amorphous SiO2 surface bearing 4.1 OH groups per nm², MoO2Cl2 adsorbed on a full inhibitor layer of (diethylamino)trimethylsilane (bound by SiMe3(NEt2) + H* → SiC3H9* + C4H11N; 2.8 per nm²), less one molecule per cell,, 1.45 nm² of surface per supercell
functional: r2SCAN+rVV10
remark: one patch of a glass that a learned potential made; the slab has a lower form
shortest chlorine–hydrogen distance, from the molecule to the surface: 2.59 Å
shortest molybdenum–oxygen distance, from the molecule to the surface: 2.45 Å
vertical distance of the precursor's Mo above the undisturbed layer's highest heavy atom: 0.3 Å
Bader charge of the adsorbate: -0.05 e

bare W(110), C atom (bonded to 3 H and C; one of 2 alike) of intact adsorbed tricarbonyl(2,3-dimethylbutadiene)ruthenium, coverage 0.88 per nm²
functional: r2SCAN ΔSCF on r2SCAN+rVV10 geometries
remark: its lab check passed, but had no case like this; at best metastable, as a reacted form is lower; a charge-transfer final state, so the main line may lie higher
EB(C 1s) (EF = 0, calibrated to one experimental line): 285.05 eV

InGaZnO4 in a low-density amorphous state at 5.53 g/cm³, O atom (bonded to 3 Ga; 2.44 Å from the defect) at an O vacancy holding one H (charge +1; as H on metal; the missing O was bonded to 1 In, 1 Ga and 1 Zn; nearest metals Ga at 1.7 Å, Zn at 2.0 Å, In at 2.3 Å, Ga at 2.8 Å and Ga at 3.3 Å)
functional: HSE06 on r2SCAN geometries
remark: such values missed their lab check; a learned potential made the glass; includes a lasting rearrangement of the glass
¹⁷O C_Q: 6.04 MHz

NH2- and NH-covered beta-phase Si3N4(0001) (6.0 and 6.0 per nm², respectively), C atom (bonded to 3 H and In; one of 3 alike) of intact adsorbed InMe3, areal coverage of 0.67 per square nanometer
functional: r2SCAN ΔSCF on r2SCAN+rVV10 geometries
remark: not checked against measurements
C 1s core-level shift relative to C bonded to 3 H and In in gas-phase InMe3: -2.17 eV
initial-state part of the C 1s shift (relative to C bonded to 3 H and In in gaseous InMe3): -1.21 eV
final-state (screening) part of the C 1s shift (relative to C bonded to 3 H and In in gaseous InMe3): -0.96 eV

Ru(chd) adsorbed on Ru(10-15), chd: 1,3-cyclohexadiene
functional: r2SCAN+rVV10//rev-vdW-DF2
remark: the same calculation in rev-vdW-DF2 missed its lab check
formation energy w.r.t. Ru(s) + CH4(g) + H2(g): 4.31 eV

freestanding (100)-oriented HfO2 thin film 6 cation layers thick, cut from the ferroelectric orthorhombic Pca2_1 phase, polar axis: c, biaxial strain: +3%, adsorbates: none
functional: one-shot HSE06 on r2SCAN+rVV10 orbitals and geometries
remark: not checked against measurements; it may have no barrier to the lower form; only metastable
E_surf (mean of both faces, relative to the equally strained crystal): 1.34 J m-2
total energy minus that of the strain-free bulk P21/c structure: 528.8 meV per cation

silicon (Si) (Fd-3m, No. 227), periodically ordered alloy containing 1 C_Si per 32 Si lattice sites, Si31C (I-43m), uncharged cell, stretched in the [111] direction with all other strains free to relax
functional: HSE06 on r2SCAN geometries
remark: not checked against measurements; a rough estimate, from a coarse k-mesh; earlier instabilities weren't tested
ideal tensile strength estimated at the r2SCAN peak strain: 22.9 GPa

HfAl (Cmcm), Hf-Al divacancy
functional: RPBE + transition-state theory with r2SCAN vibrations
remark: the same calculation in r2SCAN missed its lab check on diffusion in compounds; a lower path may exist
base-10 logarithm of the a-axis defect diffusivity in cm²/s at 300 °C: -8.5